Crystal; Symmetry; Functional; Result
ZnSb2O4 (zinc antimonite); C2/m, No. 12; HSE06 hybrid DFT; "n-type Fermi surface complexity factor Nv*K* from HSE06 2.2; me* (HSE06, lightest direction) 0.35 m_0; HSE06 electron effective mass along the heaviest direction 1.04 m_0; smallest HSE06-calculated vertical energy difference between the electron band and the next band near the CB edge 0.37 eV; assured Fermi surface complexity factor for electrons from HSE06 2.2; assured HSE06 electron DOS effective mass 0.96 m_0"
TaRu3C; Pm-3m; r²SCAN+rVV10; heat of formation -0.09 eV per atom
La2GeTe; R-3m; r²SCAN+rVV10; "shear modulus 34 GPa; elastic modulus 85 GPa"
TlYTe2; R-3m, No. 166; r2SCAN meta-GGA; B0 34 GPa